First-principles data

formula	symmetry	system	theory	remark	²⁹Si A-tensor principal component of least magnitude [MHz]	intermediate-magnitude principal value of the ²⁹Si hyperfine tensor [MHz]	²⁹Si A-tensor eigenvalue of greatest magnitude [MHz]
silicon-I	-	substitutional copper atom, charge 0, spin 1/2, about Cs symmetry, nucleus: Si with 3 Si at 2.32 to 2.39 Å and 1 Cu at 2.33 Å, 3.67 Å from the atom with the most spin	hybrid DFT (HSE06)	not the lowest state that a search found; not HSE06's ground state; may be spin-contaminated; sensitive to the k-mesh; rough, as it's sensitive to the k-mesh; the isotropic part lacks core polarization	82.0	83.1	145
4H-silicon carbide	P63mc, hexagonal	silicon vacancy paired with an arsenic-for-silicon substitution, 4H polytype, charge -1, spin 1, on the quasi-cubic site of Si and the quasi-cubic site of Si, about C1 symmetry, nucleus: Si with 4 C at 1.84 to 1.90 Å, 1.84 Å from the atom with the most spin	hybrid DFT (HSE06)	the isotropic part lacks core polarization	13.5	15.0	16.0